Simulation summary

1. clean Ru(0001) surface, reaction HfCp(NMe2)3 → Hf(C5H5)(NMe2)2* + NMe2* (HfCp(NMe2)3 = (cyclopentadienyl)tris(dimethylamido)hafnium) at a full inhibitor layer of ethanol (bound by EtOH → C2H5O* + ½ H2; 5.7 per nm²), less one molecule per cell,, supercell area 1.57 nm², p_gas = 10 Pa: transition-state theory on r2SCAN+rVV10 (remark: not checked against measurements; a product has no bond to the surface, and might desorb; an unconfirmed saddle; the inhibitors move aside, over an unknown barrier; with estimated vibrations) log10 of the net rate per site in s⁻¹ at 150 °C, for this reaction in the absence of competing ones -14.3, log10 of the net rate per site in s⁻¹ at 250 °C, for this reaction in the absence of competing ones -12.9, log10 of the net rate per site in s⁻¹ at 350 °C, for this reaction in the absence of competing ones -12.0
2. the reaction SiClN(CH3)2* → N(CH3)2* + SiCl* on Si-terminated TaSi2(10-12): rev-vdW-DF2 TS N···Si distance (bond cleavage) 2.52 Å, rigid-slab imaginary frequency at the first-order saddle point, given as a positive number 101 cm-1, net Bader charge of the adsorbate at the transition state -0.84 e, ZPE difference between transition state and initial state -0.04 eV
3. Mo(CH2CHCH2)3 adsorbed on the Mo (110) facet: r2SCAN+rVV10//rev-vdW-DF2 (remark: the same calculation in rev-vdW-DF2 missed its lab check) formation energy with Mo(s), CH4(g) and H2(g) as reference states 6.06 eV
4. interstitial H2 in amorphous In-Ga-O (In:Ga = 1:1), mean over near-void sites: HSE06 + transition-state theory with r2SCAN prefactors (remark: a learned potential made the glass; not checked against measurements) log10 of the hop frequency (s⁻¹) of H2 over its lowest migration barrier at 100 °C, q = 0 -0.6, log10 of the hop frequency (s⁻¹) of H2 over its lowest migration barrier at 250 °C, q = 0 3.1, log10 of the hop frequency (s⁻¹) of H2 over its lowest migration barrier at 400 °C, q = 0 5.1